DFT results

## Pb3GeSi14C2 (space group Pm)
r2SCAN results
enthalpy of mixing ΔH_mix from the R3m end members Ge2Si7C and Pb2Si7C: 28.40 meV atom⁻¹